Computed values

With DFT-HSE06, we obtain for ScGaAlN₃ (scandium gallium aluminum nitride) in P3m1, trigonal (-0.5% uniaxial strain along [1-100]) a computed lowest direct band-gap energy E_dir of 3.231 eV.
Calculations on Cs₂SrF₄ (cesium strontium fluoride) in I4/mmm, tetragonal (at 4 GPa) with DFT-HSE06 yield a computed lowest direct band-gap energy E_dir of 8.056 eV.